DFT results

rVV10 run on tetragonal PdRuZr4 (space group P4/mmm), neutral ruthenium vacancy, 24-atom cell, from the pure elements (remark: doubtful: it includes the strain energy of another functional's geometry) finished: formation energy = 1.8 eV
r2SCAN+D3(BJ) run on trigonal cadmium iodide (space group P-3m1), two-dimensional (2D) nanosheet, 3 layers finished: energy of cleavage = 0.2 J/m²
PET-OMat-S (machine-learned potential) run on tetragonal Zn11Eu (space group I41/amd) finished: Hill-averaged shear modulus GH = 39.56 GPa, E_VRH = 99.89 GPa, single-crystal elastic constant C11 = 122.7 GPa, single-crystal elastic constant C12 = 47.85 GPa, single-crystal elastic constant C13 = 39.29 GPa, single-crystal elastic constant C33 = 132.7 GPa
r2SCAN run on SrMg2Rh (space group R3m), (11-20) surface, 9.2 Å film finished: vacuum work function = 3.2 eV
r2SCAN-L run on triclinic Al3CaGe (space group P1) finished: DOS within ~0.4 eV of EF = 0.380 states/eV per atom
rVV10 run on monoclinic ordered Al0.75Ga0.25SnTe (space group Pm) finished: cell volume per atom = 34 Å3/atom
PET-OMat-S (machine-learned potential) run on tetragonal Ga4ZnSr2Ge3 (space group P-4m2), neutral germanium vacancy (4-fold site), 40-atom cell, from the pure elements finished: formation energy = 0.2 eV
SevenNet-l3i5 (machine-learned potential) run on monoclinic ordered PtNiGe1.25Si0.75 (space group Cm), iron-on-nickel substitution (next to 3 Ge and 3 Si), 1 in 8 finished: substitutional energy = 0.1 eV
LDA run on CoAl3 (space group P63/mmc), (0001) surface, 15.0 Å film (remark: doubtful: it includes the strain energy of another functional's geometry) finished: surface energy = 1.8 J/m²
EV93 run on tetragonal GaRh2CaGe (space group I4mm) finished: DOS within ~0.4 eV of EF = 0.408 states/eV per atom
MACE-MPA-0 (machine-learned potential) run on triclinic FeW3S4 (space group P-1) finished: Hill-averaged shear modulus GH = 45.81 GPa, E_VRH = 120.1 GPa, maximum zone-centre phonon frequency ω_max of the modelled cell = 372.5 cm^-1, Poisson's ratio (Hill) = 0.311, longitudinal wave speed cL in a polycrystal = 4.261 km s⁻¹, transverse wave speed cT in a polycrystalline solid = 2.231 km s⁻¹
r2SCAN run on trigonal NbTaC (space group P3m1) finished: DOS within ~0.4 eV of EF = 0.305 states/eV per atom
TASK run on Dion–Jacobson layered perovskite Nb2BiCsO7, phosphorus-on-oxygen substitution (site 4 of 4), 1 in 28 finished: calculated gap between the highest occupied and lowest unoccupied levels = 0.938 eV
HSEsol run on tetragonal LiCo2Ge (space group P4/mmm) finished: calculated E_gap = 0.0 eV
r2SCAN run on orthorhombic Zn6HfSc5 (010) surface (space group Cmmm), 7.0 Å film finished: surface energy = 1.5 J/m²
HSE06 run on tetragonal lead(II) oxide (space group I4/m) finished: calculated widest band gap in the vicinity of the Fermi level = 2.077 eV, calculated gap between the highest occupied and lowest unoccupied levels = 2.077 eV [measured: PbO (phase not stated): band gap 2.8 eV]
BEEF-vdW run on tetragonal CoCrTi2 (space group P4/mmm), neutral titanium on the cobalt site, 32-atom cell finished: DOS within ~0.4 eV of EF = 1.054 states/eV per atom
r2SCAN run on rhombohedral ordered AlP0.25As0.25Sb0.5 (space group R3m), neutral aluminum vacancy (next to 1 P and 3 Sb), 32-atom cell finished: average outward displacement of the defect's nearest neighbors = -0.203 Å, largest host-atom relaxation distance = 0.296 Å
Stillinger-Weber (force field) run on monoclinic ordered Zn0.125Cd0.125Hg0.75S0.5Te0.25Se0.25 (space group Cm) finished: Hill-averaged shear modulus GH = 21.74 GPa, E_VRH = 58.02 GPa, maximum zone-centre phonon frequency ω_max of the modelled cell = 391.0 cm^-1, E_mix (ref. CdHg3S2TeSe and ZnHg3S2TeSe, both Imm2) = 1.079 meV per atom, Poisson's ratio (Hill) = 0.334, longitudinal wave speed cL in a polycrystal = 3.443 km s⁻¹
HSE06 run on monoclinic ZnPt3Ti2 (100) surface (space group C2/m), 12.3 Å film finished: DOS within ~0.2 eV of EF = 0.290 states/eV per atom, spin polarization around the Fermi energy = -9.12 %, maximum local spin moment = 0.808 μB
r2SCAN run on monoclinic FeMn3P2 (space group Pm), chromium-on-iron substitution, 1 in 4 (remark: doubtful) finished: substitutional energy = 0.1 eV
HSE06 run on orthorhombic PdTa3 (100) surface (space group Cmmm), 3.4 Å film finished: DOS within ~0.2 eV of EF = 0.715 states/eV per atom
PET-OMAD-S (machine-learned potential) run on Ca2Pd3Ag (space group P63/mmc), neutral Pd vacancy, 36-atom cell, from the pure elements finished: formation energy = 1.8 eV
PBEsol run on hexagonal close-packed barium (10-10) surface, 15.0 Å film finished: vacuum work function = 2.4 eV [measured: Ba (bcc, Im-3m): work function 2.5 eV (photoelectric)]
OFR2 run on trigonal sulfur (space group P32), beryllium at a substitutional site (site 1 of 2), 1 in 27 (remark: doubtful: it includes the strain energy of another functional's geometry) finished: substitutional energy = -0.1 eV
r2SCAN run on Pb3TeO4I2 (space group Amm2) finished: electron band mass = 0.42 m0
r2SCAN+SOC run on rhombohedral Zr2HfAl4C6 (space group R-3m) (remark: doubtful: it includes the strain energy of another functional's geometry) finished: formation energy = -0.7 eV/atom
TM run on AlB2-type MgB2 (space group P6/mmm), Bi substituting for Mg, 12.5% Bi finished: DOS within ~0.4 eV of EF = 0.217 states/eV per atom
r2SCAN run on orthorhombic Ni2MoSi3 (space group Pmc21) finished: lattice parameter a = 3.415 Å, lattice parameter b = 8.659 Å, c lattice constant = 5.187 Å, mass density = 6.443 g cm⁻³, mean nearest-neighbor separation = 2.302 Å, average distance d_avg from Mo to the 10 nearest atoms = 2.615 Å
HSE06 run on rhombohedral Al2Ga2N3P (11-20) surface (space group R3m), 8.2 Å film finished: calculated E_gap = 1.5 eV
HSE06 run on tetragonal GaMn2W (110) surface (space group P4/mmm), 4.2 Å film finished: magnetic moment per atom = 1.3 μB per atom
WC run on RuRh3 (space group I4/mmm) finished: calculated E_gap = 0.0 eV